(170)-oriented intermetallic LaIrIn2 surface in Cmcm, #63 / DFT (PBEsol) / γ_surf: 1.0 J/m^2
magnesium zirconium niobium oxide MgZrNb2O8 in P2, #3, (11-1) facet / r2SCAN meta-GGA / γ_surf: 1.1 J/m^2
hafnium niobium nitride Hf4NbN5 in I4/m, #87, (100) facet / r2SCAN meta-GGA / γ_surf: 2.1 J/m^2
BiMnO(AsO4) in P-1, #2, (1-10) facet / r²SCAN+U / γ_surf: 0.6 J/m^2
Cs2AgNbTe4 in Fddd, (013) surface / r²SCAN+rVV10 / γ_surf: 0.2 J/m^2
(10-2)-oriented monoclinic Na3AlF6 surface / r²SCAN+rVV10 (remark: perhaps lowered by a distortion) / γ_surf: 0.7 J/m^2
(0001)-oriented Bi2TeSe2 surface in R3m, #160 / r²SCAN+rVV10 / γ_surf: 0.2 J/m^2
silver indium tin sulfide AgInSnS4 in Imma, #74, (103) facet / r2SCAN meta-GGA / γ_surf: 0.4 J/m^2
(100)-oriented KBaPSe4 surface in Pnma, #62 / r²SCAN+rVV10 / γ_surf: 0.3 J/m^2
bismuth scandium telluride BiSc3Te2 in R-3m, #166, (10-11) facet / r2SCAN meta-GGA / γ_surf: 0.8 J/m^2
(11-2)-oriented TlAg(SeO4)2 surface in C2/m, #12 / r2SCAN meta-GGA / γ_surf: 0.4 J/m^2
dysprosium nickel arsenide Dy2NiAs2 in P63/mmc, #194, (11-28) facet, without spin polarization / r2SCAN meta-GGA / γ_surf: 1.2 J/m^2